According to r2SCAN+U+rVV10, Co3CrO8 [C2/m] has an average Bader volume of Co of 6.7 Å^3, an average Bader volume of Cr of 6.7 Å^3 and an average Bader volume of O of 11.8 Å^3.
At the DFT (r2SCAN) level, Fe3NiRh12 [P4/mmm] shows an iron 3d occupation number per atom of 6.4, a band center ε_3d − EF of occupied Fe states of -3.66 eV, a nickel 3d occupation number per atom of 8.7, a band center ε_3d − EF of occupied Ni states of -2.22 eV, a rhodium 4d occupation number per atom of 8.2 and a band center ε_4d − EF of occupied Rh states of -2.91 eV.
At the hybrid DFT (HSE06) level, HgAlSe [P-6m2] shows a calculated energy band gap of 0.08 eV.
At the DFT (r2SCAN) level, Na₃U₃SnS₈ [R3̄m] shows a size of the spin moment per uranium atom with spin-orbit interaction included of 2.02 Bohr magnetons and a total ms (with SOC) of 6.65 μB per formula unit.
At the DFT (r2SCAN) level, K₂EuSi₄O₁₀F [P2₁/m] shows a me*[010] of 28 m₀.
According to r2SCAN+U, Fr₂LiCeCl₆ [Fm3̄m] has a volume per atom of 31.1 Å³ per atom.
According to hybrid DFT (HSE06), GdYbV₂O₈ [I4̄m2] has a calculated energy band gap of 4.51 eV.
According to r2SCAN+rVV10, BaZrPd2Sb2 [P-3m1] has a Pd–Sb nearest-neighbor distance of 2.72 Å, a Zr–Pd nearest-neighbor distance of 2.87 Å and a Ba–Sb nearest-neighbor distance of 3.48 Å.